DFT results

(11-20)-oriented PtCoOSe surface (R3m), 4.6 Å thick by GGA-PBEsol → surface formation energy 0.9 J/m^2
AuAg intermetallic (R-3m), (11-20)-oriented surface, 4.4 Å thick by GGA-PBE → surface formation energy 0.9 J/m^2
RuMo intermetallic (R-3m), (11-20)-oriented surface, 5.5 Å thick by PET-OMat-S (machine-learned potential) → surface formation energy 2.4 J/m^2
(11-20)-oriented TaSiC2 surface (R3m), 6.4 Å thick by GGA-PBEsol → surface formation energy 2.1 J/m^2
(001)-oriented face-centered cubic Co surface, 3.5 Å thick by GGA-PBE → surface formation energy 2.5 J/m^2; vs experiment: Co (Fm-3m): mean surface energy 2.282 J/m² (high temperature, near melting point)
orthorhombic tridymite (SiO2) (C2221), (110) surface, 4.4 Å film by MACE-MPA-0+D3(BJ) (machine-learned potential) → surface formation energy 0.7 J/m^2; vs experiment: SiO2 (amorphous): mean surface energy 0.259 J/m² (296 K, surface in air, HF solution calorimetry)
chalcopyrite ZnGeP2 (I-42d), (110) surface, 3.9 Å film by SevenNet-0 (machine-learned potential) → surface formation energy 0.5 J/m^2
Al2Cu intermetallic (C2/m), (100)-oriented surface, 13.4 Å thick by LDA (VWN) (remark: doubtful: it includes the strain energy of another functional's geometry) → surface formation energy 1.1 J/m^2